DFT results

r²SCAN predicts that tetragonal GeRh₈ (I4/mmm) has an incompressibility of 263 GPa.
HSE predicts that monoclinic F₆MgV (Cm) has a net magnetization of 0.12 μB per atom.